amorphous ZrF4, reaction Zr* + F* + SiBr4(g) → ZrBr* + SiFBr3(g) at a top Zr atom (originally bonded to 6 F), 1.39 nm² cell by r2SCAN+rVV10 (remark: not checked against measurements; one site of one small amorphous model) => energy change on ligand uptake -0.31 eV
one Au interstitial in FSG (SiOF) with 7% F, q = 0, ensemble mean over amorphous models, lowest-energy site in each by r²SCAN (remark: the glass is a bond-switching model) => Au Bader charge 0.03 e, net magnetic moment (spin) 1 μ_B
3C-silicon carbide in F4̄3m, No. 216, boron-phosphorus pair (B_C–P_Si), 3C polytype, charge +1, spin 1/2, about Cs symmetry, nucleus: C with 4 Si at 1.88 to 1.91 Å, 3.07 Å from the atom with the most spin, mean of 2 alike by r2SCAN on HSE06 geometries (remark: probably depends on the cell's size; in a test radical the isotropic part was over 25% off the all-electron value) => isotropic HFCC for ¹³C 20.1 MHz, ¹³C anisotropic hyperfine parameter b (A∥ = a + 2b) 8.77 MHz
gas-phase dissociative electron attachment e⁻ + Co(NH2)(cod) → Co(cod)⁻ + NH2, cod: 1,5-cyclooctadiene by ωB97M-V//ωB97X-D3(BJ) (remark: not checked against measurements; a ground state's spin is unsure; spin-contaminated) => thermochemical onset at 0 K 3.35 eV
polar o-phase (Pca21) ZrO₂ (101) film with 6 layers of metal ions and vacuum on both sides, polar along c, 1×2 lateral cell, O²⁻ excess on the positive face and equal deficit on the negative face, each 1 per 74 Å² by PBEsol on r2SCAN+rVV10 geometries (remark: not checked against measurements) => E_vac(P+ face) − E_vac(P− face) 0.23 eV
α-quartz GeO2 in P3121, N on O's site next to N on O's site, in its lowest form at each charge by r²SCAN (remark: the supercell may bias an open shell's anisotropy; not checked against measurements) => rate of change of the formation energy with equibiaxial tensile strain in (001), charge +1, Fermi level at the top of the valence band 113 meV/%, minimum ∂E_form/∂ε over orientations, uniaxial tension along [100] with lateral relaxation, charge state +1, Fermi level at Ev -11 meV/%, max ∂E_form/∂ε for [100] uniaxial stress, tension positive, maximum taken over orientations, charge state q = +1, εF = VBM 100 meV/%
SiMe3(NMe2) adsorbed on fluorinated hexagonal La2O3(0001), with 15.0 F per nm², molecular adsorption, coverage 0.83 nm⁻² by RPBE-D3//r2SCAN+rVV10 (remark: not checked against measurements; one of several forms of this termination; the surface is metastable, as it has a lower form) => adsorption energy, negative when adsorption is favourable -1.06 eV
amorphous In-Ga oxide (In:Ga = 2:1), O atom (bonded to 2 In and 1 Ga at 1.83 to 2.26 Å), defect-free, quenched sample 7 by HSE06 on r2SCAN geometries (remark: such values missed their lab check; a learned potential made the glass) => ¹⁷O quadrupole coupling constant (C_Q) 4.21 MHz
SrO-terminated, hydroxylated and reconstructed tetragonal SrTiO₃(001) surface with two-Sr-bridging OH and lattice OH, after exchanging 3.3 OH per nm² for Br, lateral cell area of 1.21 nm² by r2SCAN+rVV10 (remark: from a provisional projection) => Br-Sr ICOHP (avg.), added Br attached to 2 Sr -1.05 eV, mean ICOBI per Br–Sr bond, added Br with 2 Sr neighbors 0.18
CoSi₂ (cobalt disilicide) in Fm3̄m, No. 225, indium at an interstitial site (Inᵢ) by PBEsol on r2SCAN geometries (remark: not checked against measurements; it pushes an atom of Si off its site) => heat of solution of In from bulk indium 3.17 eV
OH-terminated α-cristobalite SiO₂(101) with 4.9 single Si-OH groups per nm², band of the umbrella of CH3 bonded to C (one mode per cell) at the reacting site after the step Hf-O-H* + ZnEt2 → Hf-O-ZnEt* + C2H6 (earlier: HfCl4 binds at O-H and loses Cl as HCl, then H2O replaces the grafted group's Cl with OH, releasing HCl (three times)), lateral cell size 1.6 nm² by PBEsol (remark: not checked against measurements; another conformer than in r2SCAN+rVV10; the product may have lower forms; rough, from few k-points) => absolute IR intensity A per cell (E ∥ surface, both directions summed) 0.4 km/mol
thermal ALD of Mo₅Si₃ on Si-terminated Mo₅Si₃(110) using Mo(C₆H₆)₂ and then Si₂H₆, doses: 10 Pa for 2 s then 100 Pa for 10 s, with 5 s purges by a mean-field microkinetic model on r2SCAN+rVV10//rev-vdW-DF2 (worse than guessing on published processes) (remark: this model missed its lab check; the model has no sink for the precursor's carbon, so any that stays limits growth; no growth of Mo5Si3, with solid SiC favoured; that may be false, as this functional puts deposition too far uphill; the lack of growth may be false, as a ligand can't leave in the model) => net growth per cycle of molybdenum at a deposition temperature of 200 °C 0.00 atoms/nm², net growth per cycle of silicon at a deposition temperature of 200 °C 0.00 atoms/nm², net growth per cycle of molybdenum at a deposition temperature of 300 °C 0.00 atoms/nm², net growth per cycle of silicon at a deposition temperature of 300 °C 0.00 atoms/nm²
the reaction Co(CH2CHCH2)(CO)3* → Co(CH2CHCH2)(CO)2* + CO* on Co/Si-terminated CoSi(100) precovered with 2.6 N(CH3)2 per nm², 1.56 nm² cell by r2SCAN+rVV10//rev-vdW-DF2 (remark: the same calculation in rev-vdW-DF2 missed its lab check on clean surfaces' barriers; an adsorbed state may be short-lived; the slab's lower magnetic state isn't used) => barrier height from the adsorbed reactant to the transition state 0.31 eV
surface reaction Rh(hfac)(CO)₂* -> Rh(CF₃C(O)CC(CF₃)O)(CO)₂* + H* over the (111) facet of Rh precovered with 23.5 B per nm², 1.57 nm² cell, hfac: hexafluoroacetylacetonate by harmonic transition-state theory on rev-vdW-DF2 (remark: this method missed its lab check on clean surfaces' barriers; the surface itself rearranges; the layer has a lower arrangement that the search missed; the barrier may be too high, as the path starts above the reactants' lowest state; the layer rearranges into a higher form than its reference, and a lower one may exist; the search may have missed a lower arrangement of the layer; only an estimate, as no saddle converged; may be too fast, as any rise to the separated fragments isn't counted) => decadic logarithm of the forward rate coefficient in s⁻¹ at 200 °C -5.3, decadic logarithm of the forward rate coefficient in s⁻¹ at 300 °C -1.9, decadic logarithm of the forward rate coefficient in s⁻¹ at 400 °C 0.6
Al₃Hf intermetallic in I4/mmm, No. 139, free-standing 2.96 nm thick (101) film, D0₂₂ structure, 33 atomic layers, Al-terminated on both faces with the cut 0.90 Å above the next Al layer by RPBE on rescaled r2SCAN geometries (remark: not checked against measurements; partly reconstructed from the ideal cut) => energy ΔE above the bulk crystal at T = 0 K with Al metal as the reservoir for atoms in excess of stoichiometry 0.096 eV/atom, surface energy per nominal area at 0 K (excess atoms referenced to Al metal) 1.31 J m⁻²
TaN (tantalum nitride) in P6̄m2, No. 187, free-standing 0.72 nm thick (0001) film, 5 atomic layers, Ta-terminated on both sides, ordered F adlayer of 6.7 atoms/nm² on the top surface, T = 300 K, transport along [11̄00] by PBEsol + non-self-consistent spin-orbit coupling on rescaled r2SCAN geometries (remark: not checked against measurements; functionals differ widely on its moments) => ballistic conductance per unit width 4.38 G₀/nm, specific ballistic conductance Gb/A 0.472 ×10¹⁵ S/m², Sharvin conductance per unit area relative to the bulk value 24.9, σ/σ_bulk (same constant τ) 24.4, ballistic conductance normalized to the clean-film value in the same crystallographic direction 0.543